(101)-oriented alpha-cristobalite SiO₂ with 4.9 Q3 Si-OH surface sites per nm², band of the bend of OH bonded to Hf and Si (mixed with the Si-O stretch of OH bonded to Si; bend of OH bonded to Si; 2 modes per cell) at the reacting site before the step Hf-O-H* + Zr(NMe2)4 → Hf-O-Zr(NMe2)3* + HNMe2 (earlier: HfCl4 binds at O-H and loses Cl as HCl, then H2O replaces the grafted group's Cl with OH, releasing HCl (three times)), 1.6 nm² cell
functional: r2SCAN+rVV10
remark: such values missed their lab check in r2SCAN+rVV10
intensity-weighted average harmonic wavenumber: 1005 cm⁻¹